DFT results

DFT-r2SCAN predicts that Li3Be2(PO4)F4 (space group I-4, tetragonal) has a density of 2.46 g/cm³, an energy above competing phases of 23 meV/atom and a cohesive energy of 5.18 eV/atom.
DFT-r2SCAN predicts that Fe3CoAs4 (space group P21/m, monoclinic) has a density of 7.96 g/cm³, an energy above competing phases of 55 meV/atom, a cohesive energy of 3.89 eV/atom and a states at Fermi level of 0.20 per eV per atom.
DFT-r2SCAN predicts that tellurium trioxide (space group Fd-3m, cubic) has a density of 4.63 g/cm³, an energy above competing phases of 28 meV/atom and a cohesive energy of 3.60 eV/atom. In experiments on TeO3 (α), the density is 5.07 g/cm³.
DFT-r2SCAN predicts that CuRuO3 (space group Cmmm, orthorhombic) has a density of 6.49 g/cm³, an energy above competing phases of 99 meV/atom, a cohesive energy of 4.67 eV/atom and a states at Fermi level of 0.26 per eV per atom.
DFT-r2SCAN gives ScNi4Si3 (space group Pmmn, orthorhombic) a density of 6.12 g/cm³, an energy above competing phases of 5 meV/atom, a cohesive energy of 5.29 eV/atom and a states at Fermi level of 0.30 per eV per atom.
DFT-r2SCAN gives Pt2NiIn (space group P4/mmm, tetragonal) a density of 15.43 g/cm³, an energy above competing phases of 40 meV/atom, a cohesive energy of 4.97 eV/atom and a states at Fermi level of 0.52 per eV per atom.
r2SCAN+rVV10 predicts that NiAuSn2Bi4 (space group Aea2, orthorhombic) has a density of 10.63 g/cm³, an energy above competing phases of 163 meV/atom, a cohesive energy of 3.18 eV/atom and a states at Fermi level of 0.55 per eV per atom.
DFT-r2SCAN gives Ti4VN4 (space group I4/m, tetragonal) (spin-unpolarized) a density of 5.42 g/cm³, a cohesive energy of 6.44 eV/atom and a states at Fermi level of 0.471 per eV per atom.
r2SCAN+rVV10 predicts that CoRu2S6 (space group Pca21, orthorhombic) has a density of 5.76 g/cm³, an energy above competing phases of 5 meV/atom, a cohesive energy of 4.75 eV/atom and a states at Fermi level of 0.12 per eV per atom.
DFT-r2SCAN gives Y2ScSi2 (space group P4/mbm, tetragonal) a density of 4.15 g/cm³, an energy above competing phases of -2 meV/atom, a cohesive energy of 5.16 eV/atom and a states at Fermi level of 0.84 per eV per atom.
DFT-PBEsol predicts that LaYCo2Ru2 (space group Imm2, orthorhombic) has a density of 9.21 g/cm³, an energy above competing phases of 60 meV/atom and a states at Fermi level of 0.76 per eV per atom.
optB86b-vdW gives bismuth monochloride (space group P-3m1, trigonal) a density of 5.05 g/cm³, an energy above competing phases of 286 meV/atom and a states at Fermi level of 0.01 per eV per atom.
r2SCAN+rVV10 gives Bi2PtO5 (space group Immm, orthorhombic) (spin-unpolarized) a density of 10.63 g/cm³, a cohesive energy of 4.24 eV/atom and a states at Fermi level of 0.276 per eV per atom.
DFT-r2SCAN gives W2NiC2 (space group Imm2, orthorhombic) a density of 14.26 g/cm³, an energy above competing phases of 84 meV/atom, a cohesive energy of 7.22 eV/atom and a states at Fermi level of 0.31 per eV per atom.
r2SCAN+rVV10 gives VSb3S6 (space group P21/m) a density of 4.34 g/cm³, an energy above competing phases of 27 meV/atom and a cohesive energy of 3.71 eV/atom.
DFT-r2SCAN gives Zr3RuB4 (space group Pmmm, orthorhombic) a density of 7.16 g/cm³, an energy above competing phases of 57 meV/atom, a cohesive energy of 6.94 eV/atom and a states at Fermi level of 0.22 per eV per atom.
DFT-r2SCAN gives Sc2Ir2B (space group Imma, orthorhombic) a density of 11.08 g/cm³, an energy above competing phases of 129 meV/atom, a cohesive energy of 6.59 eV/atom and a states at Fermi level of 0.29 per eV per atom.
DFT-r2SCAN gives K2Cu4NiCoS5 (space group I-4m2) a density of 4.42 g/cm³, an energy above competing phases of 35 meV/atom, a cohesive energy of 3.80 eV/atom and a states at Fermi level of 0.33 per eV per atom.
r2SCAN+rVV10 predicts that La3NbS5 (space group R-3, rhombohedral) has a density of 4.79 g/cm³, an energy above competing phases of 266 meV/atom, a cohesive energy of 5.86 eV/atom and a states at Fermi level of 0.28 per eV per atom.
r2SCAN+rVV10 gives Ge2Te (space group Cmcm, orthorhombic) a density of 5.43 g/cm³, an energy above competing phases of 51 meV/atom, a cohesive energy of 3.54 eV/atom and a states at Fermi level of 0.11 per eV per atom.
r2SCAN+rVV10 gives Zr2PtSb4 (space group P-4m2) a density of 8.84 g/cm³, an energy above competing phases of 141 meV/atom, a cohesive energy of 4.79 eV/atom and a states at Fermi level of 0.30 per eV per atom.
DFT-r2SCAN predicts that NdMo2O7 (space group Pnma) has a density of 5.83 g/cm³, an energy above competing phases of 86 meV/atom and a states at Fermi level of 0.13 per eV per atom.
DFT-r2SCAN gives HfMo2O5 (space group C2/m, monoclinic) a density of 8.11 g/cm³, an energy above competing phases of 183 meV/atom and a cohesive energy of 6.41 eV/atom.
DFT-r2SCAN predicts that DyZr3N2 (space group Amm2, orthorhombic) has a density of 7.57 g/cm³, an energy above competing phases of 81 meV/atom and a states at Fermi level of 0.65 per eV per atom.